First-principles data

Fe8N (space group I4/mmm), neutral N vacancy, N-rich
functional: r2SCAN meta-GGA
formation energy: 1.0 eV

Cu2CdGeTe4 (space group I-42m, No. 121), neutral Cu vacancy, at the Cu-rich extreme
functional: r²SCAN+rVV10
formation energy: 0.1 eV

Rb2CdO2 (space group Pbcn, No. 60), neutral O vacancy, at the O-rich extreme
functional: r2SCAN meta-GGA
formation energy: 3.5 eV

CuHgInTe3 (space group Cm, No. 8), neutral Cu vacancy, at the Cu-rich extreme
functional: r²SCAN+rVV10
formation energy: 0.3 eV

wurtzite-stannite Cu2CdGeS4 (space group Pmn21, No. 31), neutral S vacancy, at the S-rich extreme
functional: r2SCAN meta-GGA
formation energy: 2.1 eV

HgGa4Sb4Te (space group R3m, No. 160), neutral Ga vacancy, at the Ga-rich extreme
functional: r²SCAN+rVV10
formation energy: 1.5 eV

AlGeTe (space group R-3m, No. 166), neutral Al vacancy, at the Al-rich extreme
functional: r2SCAN meta-GGA
formation energy: 2.0 eV

Ba7B4S13 (space group C2/c), neutral B vacancy, B-rich
functional: r2SCAN meta-GGA
formation energy: 3.0 eV